Simulation summary

formula  case  theory  remark  ⁷¹Ga quadrupolar coupling constant C_Q [MHz]
amorphous InGaZnO4 with a low mass density of 4.75 g cm⁻³  Ga atom (bonded to 4 O; 3.86 Å from the defect) at an O vacancy (charge +2; the missing O was bonded to 2 In and 1 Zn; nearest metals Zn at 2.4 Å, Zn at 2.8 Å, In at 2.9 Å, Ga at 3.9 Å and Zn at 4.0 Å)  LAK on r2SCAN geometries  such values missed their lab check; a learned potential made the glass; includes a lasting rearrangement of the glass  23.2